{"compound": "FePt4Pd", "space_group": "P4/mmm", "system": "(110) surface, 5.8 Å film", "method": "HISS", "calculated band gap [eV]": 0.00}
{"compound": "tetragonal HfRu2Si2", "space_group": "I4/mmm", "system": "Ga_Si defect, on 1 of 10 sublattice sites", "method": "r2SCAN", "density of states within about 0.4 eV of the Fermi level [states/eV per atom]": 0.371}
{"compound": "hexagonal Mg3Y3Au2Ga", "space_group": "P-62m", "system": "Au_Y^{0} defect, 27-atom supercell, referenced to the pure elements", "method": "mBEEF", "remark": "doubtful: it includes the strain energy of another functional's geometry", "formation energy [eV]": 1.25}
{"compound": "tetragonal Mg7Sn", "space_group": "I4/mmm", "system": "Al_Sn defect, on 1 of 9 sublattice sites", "method": "optB88-vdW", "density of states within about 0.4 eV of the Fermi level [states/eV per atom]": 0.387}
{"compound": "orthorhombic Ti6Ru5Ir", "space_group": "Immm", "system": "Sc_Ti defect (next to 2 Ir and 6 Ru), on 1 of 12 sublattice sites", "method": "PBEsol", "remark": "doubtful: it relaxed to a cell whose proportions differ from the given one's by over 8%", "density of states within about 0.4 eV of the Fermi level [states/eV per atom]": 0.363}
{"compound": "monoclinic PbCdI4", "space_group": "C2/m", "method": "PET-OMat-S+D3(BJ) (machine-learned potential)", "remark": "without LO-TO splitting", "highest zone-center phonon [cm⁻¹]": 123}
{"compound": "tetragonal Sc3AuAl2", "space_group": "P4/mmm", "system": "(110) slab, film thickness 12.0 Å", "method": "HSE06", "work function [eV]": 3.95}
{"compound": "zinc-blende ZnO", "system": "Ag_Zn defect, on 1 of 16 sublattice sites", "method": "WC", "remark": "doubtful: it includes the strain energy of another functional's geometry", "substitution energy [eV]": 4.07}